Within r2SCAN+rVV10, polar orthorhombic (Pca21) Hf0.5Zr0.5O2 with Al on 6.25% of the cation sites and W on 3.12% of the cation sites (stress-free, one quasi-random Zr15Hf14Al2WO64 cell) is found to have a W effective coordination number of 5.7 and a mean bond length at W sites of 1.936 Å.